Calculated properties

Q: What does HSE06 + transition-state theory with a kT/h prefactor give for oxygen vacancy near the interface of silicon (001) with HfSiO4 (0.7 Å into the amorphous HfSiO4 from interface 2, the lower (001) face of Si against HfSiO4, total charge +1, reaction: H in the O vacancy → the vacancy + H on a nearby anion) (remark: one path at one site in one model; not checked against measurements)?
A: The log10 of the ZPE-corrected forward rate constant in s⁻¹ at 125 °C is -11.8, the log10 of the ZPE-corrected forward rate constant in s⁻¹ at 400 °C is -1.5, the log10 of the ZPE-corrected reverse rate constant in s⁻¹ at 125 °C is 2.0 and the log10 of the ZPE-corrected reverse rate constant in s⁻¹ at 400 °C is 6.7.